DFT results

r2SCAN on HSE06 geometries predicts that the (Li_Ga + Be_i) complex in GaN (charge +1, spin 1/2, about Cs symmetry) has a summed spin population Σρ(Be) of 0.00 electrons, a summed spin population Σρ(Ga) of -0.02 electrons, a summed spin population Σρ(Li) of 0.03 electrons and a summed spin population Σρ(N) of 1.00 electrons.